Calculated properties

| compound | space group | functional | volume [Å³ per atom] |
|---|---|---|---|
| La5AcIn2 | I4/mmm | GGA-PBEsol | 31.5 |